DFT results

When Na2CrO4 (sodium chromate) (Cmcm, No. 63) is calculated with PBE+U, the hole mass (harmonic mean over directions) is 3.443 m_e.
We ran SevenNet-l3i5 (machine-learned potential) on PbPdO2 (lead palladium oxide) (Imma, No. 74) and found that its formation energy is -0.81 eV per atom.
We ran PBE+U on Ir2Cr2KO8 (C2/m, No. 12) and found that its lattice constant a is 14.12 Å, its lattice constant b is 3.120 Å, its lattice constant c is 9.873 Å and its β of the conventional cell is 131.8 °.
We ran DFT (PBE) on CdCu2O3 (P3m1) and found that its volume is 13.3 Å³ per atom.
When AlIn4PAs4 (Cm, No. 8) ((010) in-plane biaxial strain of -1%) is calculated with PET-OMAD-S (machine-learned potential), the volume is 26.1 Å³ per atom.
When TiSiC2 (P63mc, No. 186) is calculated with DFT (PBEsol), the volume is 11.6 Å³ per atom.
When GaAlN2 (P3m1) (+0.75% biaxial strain in the (0001) plane) is calculated with GLLB-SC, the calculated band gap is 4.24 eV.
When Sr2PtPd3As4 (Cm) (+2.4% biaxial strain in the (001) plane, other dimensions held) is calculated with DFT (PBE), the mean distance to the nearest neighbour is 2.701 Å, the shortest distance from Pt to its first shell of neighbours is 2.521 Å and the longest distance from Pt to its first shell of neighbours is 2.646 Å.